## LiBaScCl6 (space group P-31c)
r2SCAN+rVV10 results
electron effective mass: 16.00 m_0

## Tl2MgF8 (space group C2/m)
HSE06 results
calculated VBM–CBM gap: 4.3 eV

## SrPt2SbAs (space group P4/nmm)
r2SCAN results
imaginary part of the interband dielectric function at 3 eV: 7.6
imaginary part of the interband dielectric function at 5 eV: 7.8

## SrLa5Mg4 (space group P4/mmm)
r2SCAN results
ΔE_f: -0.1 eV atom⁻¹

## KCuBr2 (space group Cmcm)
r2SCAN+rVV10 results
absolute value of eQV_zz/h at the copper nucleus: 8.80 MHz
highest zero-field quadrupole resonance frequency of the Cu nuclei: 4.75 MHz

## Y3SiTe2 (space group C2/c)
r2SCAN+rVV10 results
shortest Y–Si bond length: 2.87 Å
shortest Y–Te bond length: 3.04 Å

## Mg2Zn3SeS4 (space group I-4m2)
GW (G₀W₀@r2SCAN) results
calculated VBM–CBM gap: 4.0 eV

## RaFe2Se3 (space group Pm)
r2SCAN+rVV10 shifted to the HSE06 gap results
refractive index at 589 nm at 33° to the c axis: 2.98
n(589 nm) at 48° from the a axis: 3.77
index of refraction along b at a wavelength of 589 nm: 4.11

## LaMg8Ir4 (space group I4/mmm)
r2SCAN results
ρλ along the worst axis: 24.2 ×10⁻¹⁶ Ω m²

## BaPtCuAl (space group R3m)
r2SCAN results
R(450 nm): 46 %
R(550 nm): 53 %
R(633 nm): 60 %
R(650 nm): 60 %

## La2Pd3Ga4Ge (space group P-4m2)
r2SCAN results
Ga 4s orbital occupancy per atom: 1.1
occupied Ga 4s band centre relative to E_F: -6.43 eV
Ga 4p orbital occupancy per atom: 2.1
occupied Ga 4p band centre relative to E_F: -2.80 eV
Ge 4s orbital occupancy per atom: 1.3
occupied Ge 4s band centre relative to E_F: -8.64 eV

## Li2TaO3 (space group C2/m)
r2SCAN results
elastic stiffness constant C44: 49.4 GPa
elastic stiffness constant C55: 47.3 GPa
elastic stiffness constant C66: 108 GPa
elastic stiffness constant C15: 36.4 GPa
elastic stiffness constant C25: -10.7 GPa
elastic stiffness constant C35: 6.2 GPa

## LiZrIrGe (space group F-43m)
r2SCAN results
energy above the hull (EAH): 0.0 meV per atom
cohesive energy E_c: 5.40 eV atom⁻¹
density: 9.87 g/cm3
spin-orbit-corrected formation energy per atom: -0.824 eV atom⁻¹

## perovskite LuGaO3 (space group Pnma)
r2SCAN results
conduction-band effective mass along a: 0.38 m_0
electron effective mass along c: 0.41 m_0
electron effective mass along b: 0.44 m_0

## CuCrTe4 (space group P2/m)
r2SCAN+rVV10 results
absolute value of eQV_zz/h at the chromium nucleus: 3.15 MHz
highest zero-field quadrupole resonance frequency of the Cr nuclei: 1.60 MHz

## PdPtCu4 (space group F-43m)
r2SCAN results
colour parameter L*: 84
colour parameter a*: 2
CIE b*: 0.00
CIELAB chroma: 2

## V4Mo5Cr (space group P4/mmm)
r2SCAN results
average Bader charge of V: 0.65 e
average Bader charge of Mo: -0.55 e
average Bader charge of Cr: 0.15 e

## C10H13ClN2O4S (space group C2/m)
r2SCAN+rVV10 shifted to the HSE06 gap results
threshold energy for direct absorption of 1 per micrometer: 4.10 eV
calculated absorption onset relative to the band gap: 0.00 eV
threshold energy for direct absorption of 10 per micrometer: 4.77 eV
optical absorption coefficient for vertical transitions at a wavelength of 589 nm: 0.00 per μm
limiting efficiency of a 0.5-micrometre-thick solar cell based on the direct absorption spectrum: 0.0 %

## La2Pt4CuSb3 (space group P-4m2)
r2SCAN results
Fermi-level density of states: 0.39 per eV per atom

## ScZrPd2 (space group Cmcm)
r2SCAN results
Fermi-level density of states: 0.71 per eV per atom

## CuMnSe4 (space group P2_1/c)
r2SCAN results
magnetic moment: 0.7 μB/atom

## Y4GeN3 (space group P6_3/mmc)
r2SCAN results
hyperbolic bandwidth: 0.00 eV
average interband ε₂ between 800 and 2500 nm: 21

## TaNi2Se2S (space group P2_1/m)
r2SCAN+rVV10 results
free-carrier plasma energy without interband screening: 1.73 eV
smallest principal Drude plasma energy ħω_p: 0.96 eV
lowest volume plasmon energy E_p: 20.44 eV
solar energy absorption of an opaque layer: 63 %
visible light transmission (VLT) through a 10 nm film: 36 %
hyperbolic bandwidth: 0.00 eV

## dichlorodioxomolybdenum(VI) (space group Pmm2)
r2SCAN+rVV10 results
electric field gradient V_zz at Mo: -14.1 ×10²¹ V/m²
molybdenum electric field gradient (EFG) asymmetry parameter: 0.14
absolute value of eQV_zz/h at the molybdenum nucleus: 7.50 MHz
highest zero-field quadrupole resonance frequency of the Mo nuclei: 2.24 MHz
electric field gradient V_zz at Cl: 11.9 ×10²¹ V/m²
chlorine electric field gradient (EFG) asymmetry parameter: 0.28